Sn2In2Ag2Au3 (space group Imm2), (100) biaxial strain, ε∥ = -2.25%, ε⊥ = 0
functional: PW91
calculated band gap Eg: 0.00 eV

ordered Zn0.75Cd0.25S0.5Se0.25Te0.25 (space group Cm), +1% (001) biaxial strain
functional: DFT (PBEsol)
calculated band gap Eg: 0.41 eV

AlPO4 (space group P6_3mc), -1.2% (0001) biaxial strain
functional: DFT (PBE)
calculated band gap Eg: 5.32 eV
experiment: unstrained AlPO4 (phase not stated): optical gap 8.1 eV

In3GaS6 (space group R3)
functional: GW (G0W0 from PBEsol)
calculated band gap Eg: 0.70 eV